A C atom (in C4H10AlO; bonded to 3 H and Al) of reacted AlMe2(OiPr) (split into C4H10AlO (on Al and Ru) and CH3 (on Ru)) on clean RuAl(110) surface (coverage 1.00 × 10¹⁴ cm⁻²) was studied in r²SCAN on r²SCAN+rVV10 geometries (remark: other products may be lower; the hole is probably overscreened in this small cell), where its Bader charge of C (with the core hole, counting its charge) equals -1.33 e and its adsorbate's gain of Bader electrons with the core hole (which overstates the charge transfer) equals 0.60.
an O vacancy near the interface of amorphous Al2O3 on bixbyite In2O3(001) (7.3 Å into the bixbyite In2O3 from interface 1, at a site bonded to 4 In) was studied in DFT-HSE06 (remark: one site in one model; this method missed its lab check), where its isotropic In-115 hyperfine coupling of the atom with the most spin (charge state +1) equals 1181.0 MHz.